Calculated properties

According to PBEsol, a (11-20) film of NbRuCo (about 8 Å thick, with Ni for the outermost Co) has a density of electronic states g(E) within roughly 0.2 eV on either side of the Fermi level of 0.901 states/eV per atom.

At the AM05 level, LaWB4 (Cmmm) shows a density of electronic states g(E) within roughly 0.4 eV on either side of the Fermi level of 0.145 states/eV per atom.

According to HSE06, monoclinic Al₆AsSb₅ (Cm, no. 8) has a calculated max. energy gap near EF of 1.526 eV and a calculated gap between the highest occupied and lowest unoccupied levels of 1.526 eV.

At the r2SCAN+rVV10 level, tetragonal Cr₂CoB₂ (P4/mbm, no. 127) shows a total magnetic moment per atom of 0.9 μB per atom.

According to PBEsol, a neutral Sn interstitial in Au3In4Sn2 (P-3m1) (36-atom cell) has a density of electronic states g(E) within roughly 0.4 eV on either side of the Fermi level of 0.363 states/eV per atom.

At the HSE06 level, a rock-salt gadolinium phosphide(110) slab (10.0 Å thin film) shows a density of electronic states g(E) within roughly 0.2 eV on either side of the Fermi level of 0.117 states/eV per atom and a maximum atom-resolved spin moment of 6.911 μB.

According to r2SCAN+D3(BJ), neutral Xe at an interstitial site in alpha-Bi₂SeO₅ (32-site supercell, all Δμ = 0 relative to the elemental phases) has an E_form of 3.7 eV.

According to r2SCAN, a tetragonal FePd₂Cu(110) slab (P4/mmm, no. 123) (7.7 Å thin film) has a total magnetic moment per atom of 1.0 μB per atom.

At the PBEsol level, an orthorhombic Pb₂SnS₃(010) slab (Pmmn, no. 59) (12.4 Å thin film) shows a specific surface energy of 0.4 J m⁻².

According to BLYP, an orthorhombic Co₂Pt₂Cu(010) slab (Imm2, no. 44) (7.2 Å thin film) has a work function φ of 4.6 eV.

According to HSE06, a trigonal PdAuSnSb(112̄0) slab (P3m1, no. 156) (4.2 Å thin film) has a calculated band gap of 0.0 eV.

At the HSE06+D3(BJ) level, a Bi-on-Te substitution (site 1 of 4) in monoclinic PtSTe (Pm, no. 6) (1 out of 8) shows a density of electronic states g(E) within roughly 0.4 eV on either side of the Fermi level of 0.160 states/eV per atom.

According to PBEsol, monoclinic Cs₂Na₂Mg₃CdSb₄ (Cm, no. 8) has a formation enthalpy of -0.5 eV per atom.

According to PBEsol, rhombohedral Hf₂ZnN (R3̄m, no. 166) has a bulk modulus K of 153 GPa.

At the GFN1-xTB (tight binding) level, monoclinic GeSi₄C₄Sn (Cm, no. 8) shows a density of electronic states g(E) within roughly 0.4 eV on either side of the Fermi level of 0.143 states/eV per atom.

At the PET-OMat-S (machine-learned potential) level, a Ru-on-Fe substitution in trigonal Fe₂Si₃ (P3̄m1, no. 164) (1 out of 18) shows a substitution energy of 0.3 eV.

At the optPBE-vdW level, the (001) surface of Au8AgIn2 (Immm) (17.7 Å film) shows a work function φ of 4.8 eV.

According to r2SCAN+rVV10, monoclinic Ru₄CoIr₇ (C2, no. 5) (remark: doubtful: it includes the strain energy of another functional's geometry) has an excess enthalpy over a mechanical mixture of Immm RuCo₂ and Immm RuIr₂ of 2.957 meV/atom.

According to HSE06, the (11-20) surface of BaTiF6 (R-3m) (3.7 Å film) has a specific surface energy of 0.2 J m⁻².

At the r2SCAN level, a rhombohedral Au₃Cu(101̄0) slab (R3̄m, no. 166) (8.2 Å thin film) shows a work function φ of 5.1 eV.

At the GAM level, an orthorhombic HfTiSe₄(110) slab (Imma, no. 74) (10.3 Å thin film) shows an electron affinity (EA) of 5.1 eV.

According to SevenNet-0 (machine-learned potential), Ta5Nb4Pd (P4/mmm) has an elastic stiffness coefficient c44 of 11.27 GPa, an isotropic Poisson ratio (VRH) of 0.456, a longitudinal acoustic velocity (polycrystalline average) of 4.125 km/s, a transverse elastic wave velocity in the polycrystal of 1.171 km/s and a Debye temperature ΘD from the average sound velocity of 151.8 K.

According to r2SCAN, a Ti-on-Sn substitution in Cu3Au-type Ni₃Sn (with 25% titanium) has a unit cell dimension a of 3.660 Å, a mean dopant-site bond length (CN = 12) of 2.544 Å and an atomic volume change ΔΩ/Ω0 of -2.300 %.

At the rMS-RPBEl level, neutral antisite Nb on the Hf sublattice (site 1 of 3) in triclinic Hf₃Ta₃NbC₇ (P1, no. 1) (supercell of 28 atoms) shows a density of electronic states g(E) within roughly 0.4 eV on either side of the Fermi level of 0.283 states/eV per atom.

At the r2SCAN level, rhombohedral Al₂Mo₅ (R3̄m, no. 166) shows a calculated band gap of 0.0 eV.

According to HSE06, the (110) surface of TaNbCo (Fmmm) (8.5 Å film) (remark: doubtful: it includes the strain energy of another functional's geometry) has a specific surface energy of 2.9 J m⁻².

According to r2SCAN+rVV10, a neutral vacancy on the Ba sublattice (site 2 of 2) in hexagonal BaFeO₃ (30-site supercell, all Δμ = 0 relative to the elemental phases) has an E_form of 8.4 eV.

According to WC, triclinic Cs₂Fe₂TeI₇ (P1, no. 1) (close dopant pair) (remark: not the ground state; doubtful: it includes the strain energy of another functional's geometry) has an E_int of the pair (< 0 for attraction) of -0.811 eV.

According to PET-OMAD-S (machine-learned potential), HfAuAg (P4/nmm) has an elastic stiffness coefficient c44 of 67.41 GPa, an isotropic Poisson ratio (VRH) of 0.337, a longitudinal acoustic velocity (polycrystalline average) of 3.654 km/s, a transverse elastic wave velocity in the polycrystal of 1.810 km/s and a Debye temperature ΘD from the average sound velocity of 229.9 K.

At the PBEsol level, monoclinic NaCoNi₂O₆ (C2/m, no. 12) shows a me* of 2.49 mₑ.

At the HSE06+D3(BJ) level, an isolated sheet of orthorhombic vanadium oxydibromide (Immm, no. 71) (3-layer-thick film) shows a calculated band gap of 1.1 eV.

According to HSE06, a Ge-on-Al substitution (site 2 of 2) in monoclinic Ga₃Al₄N₇ (C2/m, no. 12) (1 out of 16) has a calculated max. energy gap near EF of 2.869 eV and a calculated gap between the highest occupied and lowest unoccupied levels of 0.000 eV.